Calculated properties

Q: What does r2SCAN give for ScAu8Zn2 (space group C2/m, no. 12)?
A: The modulus of rigidity is 31.1 GPa, the tensile modulus is 86.6 GPa, the Poisson's ratio ν is 0.39, the D_calc is 15.5 g/cm³, the bulk modulus is 134 GPa and the elastic anisotropy (universal index) is 1.1.

Experimentally, Hg3Se2Cl2 (I213) has a band gap of 3.2 eV.
Task: estimate the r2SCAN result for Hg3Se2Cl2 (space group I213, no. 199).
Answer: bandgap (r2SCAN, SOC not included) 2.26 eV

Task: estimate the r2SCAN shifted to the HSE06 gap result for Li2AuNpO6 (space group C2/m, no. 12).
Answer: index of refraction at 589 nm approximately perpendicular to the bc-plane 2.19, refractive index at 7° from [001] at a wavelength of 589 nm 2.59 and n (E ∥ b, λ = 589 nm) 2.63

Task: estimate the HSE06 result for CaMn3V4O12 (space group C2/m).
Answer: computed energy gap 0.0 eV

Task: estimate the r2SCAN result for Dy3Tl5 (space group Cmcm, no. 63).
Answer: electron occupation of the 5d subshell per dysprosium atom 2.1, DOS-weighted average of E − EF over occupied Dy 5d states -2.11 eV, electron occupation of the 6s subshell per thallium atom 1.3, DOS-weighted average of E − EF over occupied Tl 6s states -6.74 eV, electron occupation of the 6p subshell per thallium atom 2.0 and DOS-weighted average of E − EF over occupied Tl 6p states -2.57 eV

Q: What does r2SCAN shifted to the HSE06 gap give for Na3VO2S2 (space group Pbca, no. 61)?
A: The refractive index for 589 nm light polarised parallel to the a-axis is 1.99, the n (E ∥ b, λ = 589 nm) is 2.14 and the n (E ∥ c, λ = 589 nm) is 2.21.

Task: estimate the r2SCAN result for Rh3Pt4Zn2 (space group C2/m, no. 12).
Answer: formation enthalpy -0.3 eV/atom

Task: estimate the r2SCAN result for BaTa2Nb2O6 (space group P4/mmm) (remark: metallic, and in good metals electrons carry most of the heat).
Answer: K/μ 1.65, longitudinal acoustic velocity 6.58 km/s, transverse wave speed cT 3.81 km/s, mean sound velocity vm 4.23 km/s, characteristic Debye temperature Θ 535 K and amorphous limit of the lattice thermal conductivity 1.4 W/mK

Q: What does r2SCAN give for DyNiSn (space group Pnma)?
A: The lightness (L*) is 72, the CIELAB red-green coordinate a* is 3, the CIE 1976 b* coordinate is 1 and the chroma in the CIE L*a*b* colour space is 4.

Task: estimate the r2SCAN result for RuIrZn (space group I4mm, no. 107).
Answer: unscreened Drude plasma frequency ħω_p 5.03 eV, minimum unscreened plasma energy over polarizations 4.17 eV, lowest bulk plasmon energy 14.56 eV, solar absorptance of an opaque sample 36 %, visible light transmittance of a 10 nm film 14 % and width of the hyperbolic region 0.00 eV

Q: What does r2SCAN+rVV10 give for Tl3Sm2DyS6 (space group C2/m, no. 12)?
A: The average volume per atom is 26 A^3/atom.

Task: estimate the r2SCAN result for K2Cu2TiS4 (space group P42/mcm, no. 132).
Answer: average K Bader charge 0.83 e, average Cu Bader charge 0.46 e, average Ti Bader charge 1.69 e and average S Bader charge -1.07 e

Q: What does r2SCAN give for La4Pt2Bi (space group Cmcm, no. 63)?
A: The formation enthalpy is -1.1 eV/atom.

Q: What does r2SCAN+rVV10 give for ErAgP2Se6 (space group P-31c)?
A: The bulk elastic modulus is 27 GPa.

Q: What does r2SCAN shifted to the HSE06 gap + SOC give for Pb5S2Br6 (space group C2/m, no. 12)?
A: The long-wavelength index of refraction is 2.52, the high-frequency dielectric constant is 6.35, the refractive index at a wavelength of 589 nm is 2.78, the optical anisotropy Δn in the long-wavelength limit is 0.089, the 589 nm birefringence is 0.113 and the direct absorption onset at α = 1 μm⁻¹ is 2.43 eV.

Q: What does r2SCAN give for La8MgNi2Al (space group Imm2)?
A: The net spin moment is 0.1 μ_B/atom.

Task: estimate the r2SCAN result for La2Rh2Al3 (space group C2/m, no. 12).
Answer: reflectivity for light of wavelength 450 nm 49 %, reflectivity for light of wavelength 550 nm 52 %, reflectivity for light of wavelength 633 nm 56 % and reflectivity for light of wavelength 650 nm 57 %

Q: What does r2SCAN give for Sc2MnCu3 (space group P63/mmc)?
A: The average volume per atom is 15 A^3/atom.

Q: What does r2SCAN+rVV10 give for Sr3RhSb3 (space group C2/m)?
A: The average Bader volume of Sr is 20.8 Å^3, the average Bader volume of Rh is 25.7 Å^3 and the average Bader volume of Sb is 41.2 Å^3.

Task: estimate the r2SCAN result for HoAuSn (space group F-43m).
Answer: electron occupation of the 5p subshell per tin atom 3.1 and tin 5p band centre (filled states only, valence band top at zero) -2.71 eV

Q: What does HSE06 give for Cs2CuVSe4 (space group Fddd, no. 70)?
A: The computed direct gap Eg^dir is 2.32 eV and the computed band gap including spin-orbit coupling is 1.95 eV.

Q: What does r2SCAN give for CaNiZnSi2 (space group I-4m2, no. 119)?
A: The formation enthalpy is -0.5 eV/atom.

Task: estimate the r2SCAN+U result for Rb2ZnMnF6 (space group Fm-3m, no. 225).
Answer: electron occupation of the 2p subshell per fluorine atom 5.8 and fluorine 2p band centre (filled states only, valence band top at zero) -4.06 eV

Q: What does r2SCAN give for sulvanite-type Cu3TaS4?
A: The energy separation ΔE to the next valence band is 0.00 eV.

Task: estimate the r2SCAN+rVV10 result for Ba2YInSe5 (space group Cmc21, no. 36).
Answer: electron occupation of the 5p subshell per barium atom 6.0, barium 5p band centre (filled states only, valence band top at zero) -12.16 eV, electron occupation of the 4d subshell per yttrium atom 1.8, electron occupation of the 5s subshell per indium atom 1.0, indium 5s band centre (filled states only, valence band top at zero) -5.90 eV and electron occupation of the 5p subshell per indium atom 1.6

Task: estimate the r2SCAN result for LiWSbO6 (space group Pbcn, no. 60).
Answer: elastic stiffness C44 69.0 GPa, elastic stiffness C55 72.8 GPa and elastic stiffness C66 40.8 GPa

Q: What does r2SCAN give for YTaGa (space group P4/nmm, no. 129)?
A: The shortest Ta–Ga distance is 2.82 Å and the shortest Y–Ga distance is 2.95 Å.

Q: What does r2SCAN+rVV10 give for C18H34MgN4O14 (space group P-1, no. 2)?
A: The formation enthalpy is -0.7 eV/atom.

Q: What does r2SCAN give for Sc12Ni6P (space group Im-3, no. 204)?
A: The Ni–Ni nearest-neighbor distance is 2.39 Å, the shortest Sc–Ni distance is 2.41 Å and the shortest Sc–P distance is 3.13 Å.

Q: What does r2SCAN shifted to the HSE06 gap give for layered perovskite La2Ag2Ti3O10?
A: The ordinary refractive index at 589 nm is 2.28 and the n (E ∥ c, λ = 589 nm) is 2.36.

Task: estimate the r2SCAN result for Pr2(CN2)NBr (space group Cmmm, no. 65).
Answer: mh* (∥ c) 0.57 m0, b-axis hole effective mass 2.7 m0 and mh* along a 4.3 m0

Task: estimate the r2SCAN+U+rVV10 result for Zn2CoBr6 (space group Ibam, no. 72).
Answer: electron occupation of the 3d subshell per zinc atom 10, zinc 3d band centre (filled states only, valence band top at zero) -5.49 eV, electron occupation of the 3d subshell per cobalt atom 7.3, cobalt 3d band centre (filled states only, valence band top at zero) -3.08 eV, electron occupation of the 4p subshell per bromine atom 5.6 and bromine 4p band centre (filled states only, valence band top at zero) -1.51 eV